Simulation summary

[r²SCAN+D3(BJ)] VBr2I (Cmcm, orthorhombic), v_V^{×}, supercell size: 32 atoms, reference: pure elements: defect formation energy = 4.08 eV
[HSE06] ZrMoSi4C6 (Pmm2), neutral C-on-Si antisite (site 3 of 4), 48-atom cell, from the pure elements (remark: doubtful: it includes the strain energy of another functional's geometry): defect formation energy = 4.66 eV
[PBEsol] HfGaS (P4/nmm, tetragonal), V_S^{×}, supercell size: 48 atoms, reference: pure elements: defect formation energy = 3.89 eV
[SevenNet-0 (machine-learned potential)] Sc2GeSb2Te7 (P-3m1, trigonal), O_i^{×}, supercell size: 36 atoms, reference: pure elements (remark: doubtful: it includes the strain energy of another functional's geometry): defect formation energy = -3.01 eV